[hybrid DFT (HSE06)] SrNiCu2 (11-20) surface in No. 160, 10.3 Å film: density of states within about 0.2 eV of the Fermi level = 0.369 states/eV per atom
[DFT (PBEsol)] Ti2TaIr, slab model of the (110) surface, about 9 Å thick, with Co for the outermost Ir: density of states within about 0.2 eV of the Fermi level = 0.959 states/eV per atom